Computed values

Within LAK on r2SCAN geometries, an O atom (bonded to 2 In and 1 Ga; 2.65 Å from the defect) at an O vacancy holding one H (charge -1; as H on metal; the missing O was bonded to 1 In and 2 Zn; nearest metals Zn at 1.9 Å, In at 2.4 Å, Zn at 2.8 Å, Ga at 3.2 Å and Ga at 3.4 Å) in amorphous InGaZnO4 of low density (5.24 g/cm³) (remark: such values missed their lab check; a learned potential made the glass; metals trap two of the electrons, and in HSE06 such forms are almost never as stable as charge +1) is found to have a ¹⁷O QCC (C_Q) of 2.67 MHz.